AlAuSe$_{2}$ in I$\bar{4}$2d | HSE06 with spin-orbit coupling where it matters, at 300 K | electron density-of-states effective mass (HSE06) 0.12 m₀
Ca2Pd3Au in R-3m | DFT (r2SCAN) | mass density 8.53 g/cm^3 | energy above the lowest-energy combination of other phases -14 meV/atom | cohesive energy 4.06 eV atom⁻¹ | total DOS at the Fermi energy 0.39 per eV per atom
TaCaN$_{2}$ in R$\bar{3}$m | r²SCAN, quasi-harmonic to first order | r2SCAN-calculated average linear thermal expansivity at T = 300 K 9.5 ppm/K | mean linear CTE (300–1000 K, r2SCAN) 10.83 ppm/K | r2SCAN Grüneisen parameter γ at 300 K 2.14 | r2SCAN thermal pressure coefficient at 300 K 5.89 MPa/K
hcp Li in P6$_{3}$/mmc | DFT (r2SCAN) | spin polarization P of the electric current (P < 0 for minority spin) 0.00 % | minimum plasma frequency over all directions 6.63 eV | plasma frequency maximized over polarization directions 6.68 eV | ρ$_{0λ}$ 10.1 10⁻¹⁶ Ω m² | ρλ figure of merit along the optimum axis 10.0 10⁻¹⁶ Ω m² | ρ$_{0λ}$ along the worst transport axis 10.3 10⁻¹⁶ Ω m²
Ga$_{4}$ZnCa in Cmcm | DFT (r2SCAN) | r.m.s. velocity on the Fermi surface 8.30 10⁵ m/s | a-axis plasma frequency 5.96 eV | unscreened plasma frequency along b 4.71 eV | c-axis plasma frequency 5.11 eV
VNb$_{3}$La$_{4}$O$_{16}$ in P$\bar{4}$ | r²SCAN+rVV10 | maximum acousto-optic figure of merit M$_{2}$ for longitudinal waves 2.31 10⁻¹⁵ s³/kg | Brillouin figure (n⁷p²/ρv)_max 138.5 10⁻⁹ m² s/kg | dn_avg/dP 4.58 10⁻³ per GPa
CoPd5 in Cmmm, (131) surface | DFT (r2SCAN) | E$_{vac}$ − E$_{F}$ 5.00 eV
NbNa$_{3}$O$_{4}$ in Pmn2$_{1}$ | r²SCAN+U | bulk modulus B$_{0}$ 45 GPa
La3InTe6 in Cmc21 | r²SCAN+rVV10 | elastic shear modulus 18 GPa | E 46 GPa
AgCr2Te4 in Fd-3m | DFT (r2SCAN) | elastic shear modulus 13 GPa | E 37 GPa
Ca5Cu2 in C2/c | DFT (r2SCAN) | bulk modulus B$_{0}$ 27 GPa
Sr$_{3}$GeO$_{5}$ in I4cm | r²SCAN with independent particles and HSE06's gap, where absorption reaches 1 per μm | photon energy at α = 1 × 10⁴ cm⁻¹ 4.75 eV
Mo$_{3}$Sb$_{2}$O$_{12}$ in P2$_{1}$/c | HSE06, of the electrons alone, at long wavelengths | optical birefringence 0.196 | real part of the refractive index 1.984
Ga$_{9}$Co$_{2}$La in P6/mmm, (10$\bar{1}$1) facet, spin-unpolarized | DFT (PBEsol) | E$_{vac}$ − E$_{F}$ 3.84 eV
Co$_{3}$Tm$_{2}$Ho$_{2}$ in R$\bar{3}$m | r²SCAN, with independent particles | film extinction coefficient at 193 nm 2.09 | film RI at 193 nm 1.36 | film thickness required to reach an optical density of 3 at 193 nm 53 nm
Sr2Cd6In in P-3m1, (0001) surface | DFT (r2SCAN) | surface energy 0.66 J m-2
SnHgNa$_{2}$Se$_{4}$ in I$\bar{4}$ | a photodiode's simulation (drift-diffusion, with HSE06's gap and AMSET on r²SCAN's bands) | saturation current density J$_{sat}$ 3043.6 A/cm²
TaMgLaCaO$_{6}$ in P2$_{1}$, temperature: 300 | DFT (r2SCAN) | max. principal κ$_{L}$ (300 K, BTE, r2SCAN) 3.83 W/m-K | Tr(κ$_{L}$)/3 of the isotopically pure material at 300 K (BTE, r2SCAN functional) 3.58 W/m-K | Γ$_{4ph}$/Γ$_{total}$ of heat-carrying phonons at 300 K (r2SCAN, BTE) 5.6 % | r2SCAN BTE mean free path Λ$_{50}$ at 50% thermal conductivity accumulation at 300 K 52.3 nm | lattice contribution to the thermal conductivity along a at 300 K (Boltzmann transport, r2SCAN functional) 3.81 W/m-K | lattice thermal cond. κ$_{latt}$ ∥ b (T = 300 K, r2SCAN, Boltzmann eq.) 3.45 W/m-K
LaTlSe$_{2}$ in R$\bar{3}$m | derived from AMSET without the carriers' screening of phonons (r²SCAN's bands fitted to HSE06's, with spin-orbit coupling), and from the phonons' Boltzmann equation (r²SCAN+rVV10) | maximum n-type thermoelectric figure of merit at 600 K (κ$_{L}$ scaled from 300 K) 0.58
CuNa$_{2}$As in Cmcm | HSEsol | net magnetic moment μ 0.00 μB/atom
Hf$_{3}$GaN$_{2}$ in P6$_{3}$/mmc, (10$\bar{1}$2) facet | DFT (r2SCAN) | E$_{vac}$ − E$_{F}$ 3.49 eV
Mg3MoN4 in Pmn21 | Boltzmann equation in the hybrid HSE06 | proportion of lattice thermal conductivity due to interband phonon tunnelling at 300 K (Boltzmann transport, HSE06) 0.74 % | κ$_{L}$ anisotropy (max/min) at 300 K from the HSE06 phonon BTE 1.26 | LTC in the most thermally resistive direction at 300 K from the phonon Boltzmann equation at the HSE06 level 33.08 W/m-K | HSE06 mean relative line width of the phonon modes at 300 K from the Peierls-Boltzmann equation 0.67 % | direction-averaged lattice thermal conductivity κ$_{lat}$ at 300 K from the HSE06 phonon BTE 38.26 W/m-K | isotropically averaged κ$_{ph}$ for 20 nm grains at 300 K at the HSE06 level 8.42 W/m-K
RhCu8 in I4/mmm, (110) surface | DFT (r2SCAN) | surface energy 1.76 J m-2
Rb2CoCl5 in P4/mmm | r²SCAN+U | bulk modulus B$_{0}$ 15 GPa